First-principles data

## amorphous InGaZnO4 of low density (4.75 g/cm³), O atom (bonded to 1 In and 2 Zn; 3.49 Å from the defect) at interstitial H (charge -1; as a hydroxyl; nearest metals Ga at 2.4 Å, In at 2.5 Å, In at 2.6 Å, In at 2.8 Å and Ga at 3.0 Å)
HSE06 on r2SCAN geometries results
remark: such values missed their lab check; a learned potential made the glass; it may ionize in a larger cell; metals trap two of the electrons, and in HSE06 such forms are almost never as stable as charge +1
quadrupole coupling C_Q of ¹⁷O: 5.88 MHz